DFT results

At the transition-state theory on rev-vdW-DF2//r2SCAN+rVV10 (no better than guessing on published processes) level, the initial uptake of tricarbonyl(2,3-dimethylbutadiene)ruthenium with no inhibitor on bare Mo(110) versus methylated amorphous SiO2 (a model of SiOCH), with 2.8 Si-CH3 and 1.4 OH per nm² (precursor at 10 Pa) (remark: this method missed its lab check on sticking probabilities; first steps on ideal surfaces, not a film's selectivity; one patch of a glass that a learned potential made; the slab may have a lower form; this approach missed its lab check on selectivity; uptake on Mo(110) may be too high; uptake on SiOCH may be too low) shows a log10 of the uptake selectivity for Mo(110) over SiOCH (ratio of rates) at 150 °C of 14.3.